rev-vdW-DF2 run on amorphous SiO₂ with 4.1 OH/nm², band of the rock of CH2 bonded to two C (mixed with the skeletal bend at CH2 bonded to two C; the lower in wavenumber of 2 such; one mode per cell) at the reacting site after the step O-H* + SiMe3(NC4H8) → O-SiMe2(NC4H8)* + CH4, simulation cell of 1.5 nm² (remark: such values missed their lab check in r2SCAN+rVV10; one small patch, and a learned potential made the glass; the product may have lower forms) finished: harmonic vibrational frequency = 562 cm-1